As measured, Pt2Si (I4/mmm) has a density of 16.268 g/cm³ (X-ray).
Task: estimate the r2SCAN+rVV10 result for tetragonal Pt<sub>2</sub>Si.
Answer: density 15.13 g/cm³, cohesive energy 6.44 eV/atom and states at Fermi level 0.23 per eV per atom

Q: What does r2SCAN meta-GGA give for Rb<sub>3</sub>PO<sub>4</sub> in P2<sub>1</sub>3?
A: The formation energy is -2.34 eV per atom.

Task: estimate the r2SCAN meta-GGA result for Li4O(O2) in P-6m2.
Answer: density 2.26 g/cm³ and cohesive energy 3.74 eV/atom

Q: What does r2SCAN meta-GGA give for Ru2VGa in Fm-3m?
A: The magnetic moment is 0.00 μB per atom.